HSE06-D3(BJ)//r2SCAN+rVV10 with a ωB97M-V cluster correction predicts that the etch step (*O)3Si(OSi(CH3)3) + H2O(g) → (*O)2Si(OH)(OSi(CH3)3) + *OH (H2O breaking the Si-O back bond) on trimethylsilylated amorphous SiO₂ (2.1 OSi(CH3)3 nm⁻², 2.1 OH nm⁻²) (Si center with Si-O distances of 1.59, 1.61, 1.65 and 1.65 Å before reaction, 1.65 Å bond cleaved, 1.45 nm² simulation cell) (remark: not checked against measurements; one patch of a glass that a learned potential made; one site of one small amorphous model) has an adsorption energy E_ads before reaction (negative = exothermic) of -0.32 eV and a reaction energy ΔEr (product relative to isolated reactants) of -1.02 eV.